Calculations on the reaction CH3OH* + F* → CH3O* + HF* on Ir(100) with optB88-vdW//rev-vdW-DF2 (remark: not checked against measurements) yield a reaction energy (each species adsorbed separately) of 0.02 eV.

With r2SCAN+rVV10, we obtain for the reaction Si-O + H2 → Si-H + H-O of one molecule with one Si-O bond in amorphous SiO₂ (densified) (site selected for a low-lying product state, Si–O distance 1.65 Å, first shell of 4 O for the attacked Si and 2 Si for the leaving O, Si–O–Si = 124°) (remark: this method missed its lab check on reaction energies; the glass is a bond-switching model) a reaction energy (from the free gas and the empty glass, negative if favourable) of 0.28 eV.

With optB88-vdW//rev-vdW-DF2, we obtain for Si₃H₈(ads) → SiH₃SiHSiH₃(ads) + H(ads) on C54 TiSi₂(111) (Si termination, N(CH₃)₂ precoverage 3.7 nm⁻²) (A = 1.36 nm²) (remark: not checked against measurements; an adsorbed state may be short-lived; it may split as it lands; the surface itself rearranges; the layer rearranges into a higher form than its reference, and a lower one may exist) a reaction energy (each species adsorbed separately) of 0.06 eV.

With rev-vdW-DF2, we obtain for the reaction CH3CH2OH* → CH3CHOH* + H* on Rh(111) precovered with 9.9 F per nm² (1.01 nm² cell) (remark: not checked against measurements; includes a transfer of charge that depends on the cell, and is probably overstated) a reaction energy (each species adsorbed separately) of -0.29 eV.

With RPBE//rev-vdW-DF2, we obtain for hydrogen transfer from CH₂NH* to the Sc/Si-terminated ScSi(010) surface (c < a < b axis convention) to give CH₂N* and H* (remark: not checked against measurements) a reaction energy (each species adsorbed separately) of -0.16 eV.

With optB88-vdW//rev-vdW-DF2, we obtain for the bond-breaking step CH₃CH₂I* → C₂H₅* + iodine adatom on molybdenum (110) with a preadsorbed C₆H₆ density of 1.7 nm⁻² (A = 1.75 nm²) (remark: not checked against measurements) a reaction energy (each species adsorbed separately) of -1.95 eV.

With RPBE//rev-vdW-DF2, we obtain for the elementary step PtO(CH₂CHCH₂)* + * → Pt(CH₂CHCH₂)* + O* on Pt(111) (remark: this method puts whole depositions too far uphill) a reaction energy (each species adsorbed separately) of -0.50 eV.

With HSE06-D3(BJ)//r2SCAN+rVV10, we obtain for the reaction H* + Br* → HBr(g) (recombinative desorption) at neighbouring atoms of two dimers in one row (Ge-H and Sn-Br) on otherwise H-covered Ge(001) with a (2×1) reconstruction (surface supercell of 2.56 nm²) (remark: not checked against measurements) a reaction energy (to the separated products) of 2.39 eV, a reaction energy (to the adsorbed products, before desorption) of 2.16 eV and a desorption energy of the gaseous product of 0.23 eV.

With ωB97M-V//r2SCAN+rVV10, we obtain for the reaction Al(CH3)3(g) → Al(CH3)2* + CH3* (dissociative adsorption; Al(CH3)2 goes to the N rest atom and CH3 to the Al adatom) at an adatom and the nearest rest atom (bare Al and bare N) on clean AlN(000-1)-2×2 with Al adatoms (1.00 nm² cell) (remark: not checked against measurements; other bonds change too) a reaction energy (from the separated reactants to the product) of -5.75 eV.

Calculations on the Si-terminated HfSi(210) (axes b < c < a) step H₂* + Br* → HBr* + H* with r2SCAN+rVV10//rev-vdW-DF2 (remark: not checked against measurements) yield a reaction energy (each species adsorbed separately) of 1.43 eV.

Calculations on the reaction PH2* + H* → PH* + H2(g) (elimination from an adsorbed fragment; the group's H leaves with the other site's H, and its P atom bonds to that site) at two bonded surface atoms (Ga-PH2 and As-H) on otherwise bare GaAs(110) (surface supercell of 1.35 nm²) with RPBE//r2SCAN+rVV10 (remark: not checked against measurements) yield a reaction energy (to the separated products) of 0.56 eV, a reaction energy (to the adsorbed products, before desorption) of 0.62 eV and a desorption energy of the gaseous product of -0.06 eV.

With RPBE//rev-vdW-DF2, we obtain for the CHCN* → CH* + CN* step on the Ni/Si-terminated NiSi(010) slab (bulk axes ordered b < a < c) (remark: not checked against measurements) a reaction energy (each species adsorbed separately) of -0.09 eV.

Calculations on the elementary step Mo(NH₃)I₂* → MoI₂* + NH₃* on the Mo/N termination of β-Mo₂N(001) with optB88-vdW//rev-vdW-DF2 (remark: this method puts whole depositions too far uphill; the program warned about an electronic state) yield a reaction energy (each species adsorbed separately) of -0.11 eV.

Calculations on Ta(CH₃)₂(NH)Cl₂* → Ta(CH₃)(NH)Cl₂* + CH₃* on TaN(101̄1) (ε phase, N-term.) with RPBE//rev-vdW-DF2 (remark: this method puts whole depositions too far uphill) yield a reaction energy (each species adsorbed separately) of -1.48 eV.

Calculations on the reaction Ge-Se + HCl → Ge-Cl + H-Se of one molecule with one Ge-Se bond in amorphous GeSe (at one 2.43 Å bond picked as typical, with the attacked Ge bonded to 2 Se and 1 Ge, and the leaving Se to 2 Ge at an angle of 104° to the bond) with rev-vdW-DF2 on r2SCAN+rVV10 geometries (remark: the same calculation in r2SCAN+rVV10 missed its lab check on reaction energies; a learned potential made the glass; the attacked bond doesn't fully break) yield a reaction energy (from the free gas and the empty glass, negative if favourable) of 0.53 eV.

Calculations on the reaction C5H5* + H* → CpH (ligand's removal by adsorbed hydrogen; following CpH → C5H5* + H*) on clean tantalum (110) surface (surface supercell of 1.23 nm²) with rev-vdW-DF2//r2SCAN+rVV10 (remark: not checked against measurements; its electronic state is in doubt) yield a reaction energy (to the adsorbed products, before desorption) of 0.92 eV and a desorption energy of the gaseous product of 2.93 eV.